Simulation summary

wurtzite aluminum nitride (P63mc, No. 186), Co incorporated on the Al sublattice (Co_Al), charge 0, spin 2, about Cs symmetry, nucleus: Al with 4 N at 1.88 to 1.90 Å, 3.09 Å from the atom with the most spin by PBEsol on HSE06 geometries (remark: not a gapped ground state in this method; the isotropic part lacks core polarization) → isotropic hyperfine parameter a for ²⁷Al 1.54 MHz, ²⁷Al dipolar hyperfine coupling b (A_∥ = a_iso + 2b) 0.78 MHz
hydroxylated m-ZrO2(001) (7.5 bridging OH nm⁻²), reaction O-TiCl3* + H2O → O-TiCl2(OH)* + HCl (co-reactant's ligand exchange; following O-H* + TiCl4 → O-TiCl3* + HCl; the grafted Ti is bonded to two O and one OH of the surface), calculated in a cell of 1.07 square nanometers by rev-vdW-DF2//r2SCAN+rVV10 (remark: r2SCAN+rVV10 missed its lab check on barriers; a lower path may exist; the barrier may be largely the molecule's release from another site) → activation energy from the adsorbed state 1.59 eV, saddle-point energy relative to the reactant asymptote 0.45 eV, reverse reaction barrier, measured from an intermediate 0.72 eV
amorphous ZnSnO3, one H2O molecule, at one cell's bottleneck, in a ring of 3 Sn, 2 Zn and 5 O atoms, centred 1.67 Å from the nearest atom of the undisturbed glass, closest contact H to O 1.27 Å by r2SCAN on r2SCAN+rVV10 geometries (remark: not checked against measurements; a learned potential made the glass; bonds of the glass change; for the intact gas, which may also react with the glass) → E_TS − E_gas for permeation (TS: highest point of the easiest path through the glass, gas: free-gas reference state) 2.82 eV
amorphous In-Ga-Zn oxide (In:Ga:Zn = 1:4:1), O atom (neighbours Ga at 1.86 Å (which has 5 O), Ga at 1.89 Å (5 O), In at 2.11 Å (5 O)), defect-free, quenched sample 7, 1 eV broadening, energy scale calibrated to ZnO's measured peak by r2SCAN with a full core hole (remark: such values missed their lab check; a learned potential made the glass) → O K-edge onset energy (σ = 0.25 Mb) 532.02 eV, absorption-weighted mean photon energy ⟨E⟩ at the O K edge from 528 to 548 eV 538.71 eV, position of the 1st of 2 absorption peaks at the O K edge 534.9 eV, O K-edge XAS peak position (peak 2 of 2) 538.9 eV
anatase (titanium dioxide), H–Al defect pair (H_i–Al_Ti), charge +1, spin 1/2, about Cs symmetry, nucleus: O with 1 Al at 1.92 Å and 2 Ti at 2.08 to 2.35 Å, with the most spin by r2SCAN on HSE06 geometries (remark: a lower, rearranged state exists) → ¹⁷O nuclear quadrupole coupling e²Qq/h -13.1 MHz, net unpaired spin inside the atomic Voronoi polyhedron 0.818 electrons
reaction Ir(CH3C(O)CHC(CH2)O)(acac)* → Ir(acac)* + CH3C(O)CHC(CH2)O* on Si-terminated IrSi(011) (axes b < a < c), acac: acetylacetonate by harmonic transition-state theory on RPBE//rev-vdW-DF2 (remark: the barrier may be far too high, as the path may not begin at the reactant's lowest pose) → log10 of the forward rate coefficient in s⁻¹ at 200 °C 8.2, log10 of the forward rate coefficient in s⁻¹ at 300 °C 9.3, log10 of the forward rate coefficient in s⁻¹ at 400 °C 10.0, log10 of the reverse rate constant in s⁻¹ at 300 °C, per site at unit coverages 3.3
hcp Ru (20-21)[1-210] symmetric tilt grain boundary containing Sn, areal solute density 1/0.72 nm⁻² by RPBE (remark: the same calculation in r2SCAN missed its lab check) → ΔE_seg for the most stable segregation site, bulk Ru substitutional reference (negative = attractive) -0.95 eV
InAl3P4 (P-43m, No. 215), Sb incorporated on the In sublattice (Sb_In), chemically ordered alloy by DD-RSH-CAM → (+2/+1) charge transition level above the VBM 1.39 eV, (+2/+1) charge transition level below the CBM 1.16 eV, (+1/0) charge transition level above the VBM 1.79 eV, (+1/0) charge transition level below the CBM 0.76 eV, (0/-1) charge transition level above the VBM 2.39 eV, (0/-1) charge transition level below the CBM 0.16 eV
polar orthorhombic (Pca21) HfO2 with Ba on 6.25% of the cation sites and compensating vacancies on 3.12% of the O sites, clamped to the polar phase's (001) plane at +2% biaxial strain, in its own lowest orientation, one quasi-random Hf30Ba2O62 cell by r2SCAN+rVV10 → V/N_cation 34.23 Å³, average in-plane stress (positive = tensile, negative = compressive) 3.7 GPa
4H-silicon carbide, O–Al defect pair (O_i–Al_Si), 4H polytype, charge +1, on the Si site with 4 C at 1.88 to 1.89 Å and the C site with 4 Si at 1.88 to 1.90 Å, atom: Al with 1 O at 1.91 Å and 3 C at 1.91 to 1.97 Å, part of the defect by r²SCAN → Al Bader charge q (ground state) 2.31 e
the gas-phase protolysis Rh(Me-amd)(CO)2 + N2H4 → Rh(NH2NH)(CO)2 + HMe-amd, HMe-amd: N,N'-dimethylacetamidine, Me-amd: N,N'-dimethylacetamidinate by ωB97M-V//ωB97X-D3(BJ) → Eckart tunnelling correction κ for the highest-energy TS at 100 °C 1, Eckart tunnelling correction κ for the highest-energy TS at 200 °C 1, Eckart tunnelling correction κ for the highest-energy TS at 300 °C 1, Eckart tunnelling correction κ for the highest-energy TS at 400 °C 1
clean Si0.5Ge0.5(100)-p(2×2) with buckled dimers, surface Ge atom (bonded to 3 Si, and to Ta of the adsorbate; 0.4 Å below the adsorbate-free surface's top heavy atom) beside intact adsorbed TaCl5, surface concentration Γ = 0.82 nm⁻² by PBEsol ΔSCF on r2SCAN+rVV10 geometries (remark: its lab check passed, but had no case like this; one random arrangement of the alloy; partly dissociated, with a bond stretched by over 18%; a 3p hole stands in for the 3d one) → Ge 3d5/2 core ionization energy (relative to the vacuum level of the surface with no adsorbate, calibrated using one experimental peak) 33.71 eV, Ge 3d5/2 binding energy shift relative to the substrate peak -0.22 eV
interstitial N diffusion along the Σ3 (111)[1-10] symmetric tilt boundary of CsCl-type IrAl by GGA-PBEsol (remark: not checked against measurements) → E_segr vs the same defect in bulk IrAl (<0 = bound) -2.12 eV
amorphous In-Ga oxide (In:Ga = 1:1), In atom (bonded to 5 O; 3.84 Å from the defect) at an O vacancy (charge +2; the missing O was bonded to 1 In and 2 Ga; nearest metals Ga at 1.8 Å, Ga at 2.3 Å, In at 2.5 Å, In at 3.1 Å and In at 3.4 Å) by HSE06 on r2SCAN geometries (remark: such values missed their lab check, which had only other elements; a learned potential made the glass) → ¹¹⁵In NMR quadrupolar coupling parameter C_Q 430 MHz
wurtzite ZnO doped with Ti (4.17% of cation sites), charge-compensated by cation vacancies (4.17% of cation sites), fully relaxed, one Zn44Ti2O48 SQS, uniform switching through the layered hexagonal (P6_3/mmc) structure by r2SCAN+rVV10 (remark: not checked against measurements) → ferroelectric switching barrier 68.1 meV per formula unit, end-point energy difference of the switching path (final minus initial) at fixed dopant arrangement 0.0 meV per formula unit, spontaneous polarization P_s (half the switched charge along c) 84.0 μC cm⁻²
reaction Rh(CH2CHCHCH2)(Cp)* → Rh(CH2CHCHCH)(Cp)* + H* on Rh(111) precovered with 12.7 H per nm², 1.57 nm² of surface per periodic cell by optB88-vdW//rev-vdW-DF2 (remark: the same calculation in rev-vdW-DF2 missed its lab check on clean surfaces' barriers; an adsorbate's ring lies on the surface, and has nearly left its metal; an adsorbed state may be short-lived) → E_a from the adsorbed reactant 1.25 eV